DFT-PBEsol gives GaNiSe<sub>2</sub> (Pmm2) a calculated E<sub>gap</sub> of 0.00 eV.
PBEsol+DMFT predicts that CrVB<sub>4</sub> (Pmma) has a calculated E<sub>gap</sub> of 0.00 eV.
DFT-HSE06 predicts that MoAg<sub>2</sub>LiO<sub>3</sub>F<sub>3</sub> (R3) (fixed Na<sub>2</sub>LiMoO<sub>3</sub>F<sub>3</sub> cell) has a calculated E<sub>gap</sub> of 3.49 eV.
DFT-PBEsol gives YScMg6 (P4/mmm) a calculated E<sub>gap</sub> of 0.00 eV.